First-principles data

HSE06 run on Zr7C3N4 (#8), fluorine atom occupying a nitrogen lattice site (site 2 of 4), 1 out of 12 finished: electronic DOS in a window of about ±0.4 eV centered on the Fermi energy = 0.207 states/eV per atom
PBEsol run on Ti2As (P31m), Sc substituting for Ti (12-fold site), 1 in 18 finished: electronic DOS in a window of about ±0.4 eV centered on the Fermi energy = 0.873 states/eV per atom
PBEsol+DMFT run on Nb2CrFeRu2 (C2/m) finished: theoretical energy gap = 0.00 eV
PBEsol run on In2Al5As4Sb3 (#8), neutral vacant indium site (next to 3 As and 1 Sb), 42-atom host supercell, chemical potentials taken from the elemental phases (remark: doubtful) finished: defect formation energy = 0.94 eV
PBEsol run on IrCo2 (P-6m2), (11-20) surface, 6.5 Å film (remark: not the ground state) finished: surface formation energy = 2.99 J/m2
r²SCAN run on tantalum pentoxide (#59), arsenic atom occupying an oxygen lattice site (site 1 of 3), doped with 10% arsenic finished: a = 3.831 angstrom, b lattice parameter = 14.32 angstrom, unit-cell parameter c = 3.858 angstrom, average of the 2 shortest interatomic distances from the doping site = 2.535 angstrom, lattice volume change on a per-atom basis = 9.417 %
BEEF-vdW run on WMoCrC3 (#156) finished: electronic DOS in a window of about ±0.4 eV centered on the Fermi energy = 0.265 states/eV per atom
r2SCAN+D3(BJ)-ATM run on Cu2SiO3 (#36), aluminum atom occupying a silicon lattice site, 1 out of 6 finished: net spin magnetic moment per cell = 1 Bohr magnetons, largest local magnetic moment (spin contribution) = 0.110 Bohr magnetons